Compound; Symmetry; Theory; Volume per atom [Å^3/atom]
CoFe2Se4; C2/m; DFT-r2SCAN; 19.5